| formula | system | functional | remark | shortest Zn-O bond distance [Å] | longest Zn–O bond length [Å] |
|---|---|---|---|---|---|
| hydroxylated wurtzite ZnO(0001) surface with 5.6 OH per nm² in bridge sites | surface Zn atom (bonded to 4 O; 1.3 Å below the adsorbate-free surface's top heavy atom; one of 3 alike) beside intact adsorbed SiHCl3, coverage 0.92 per nm² | r2SCAN+rVV10 | the slab has an unscreened polarization field; at best metastable, as a reacted form is lower; a bond of the surface opens | 1.96 | 2.11 |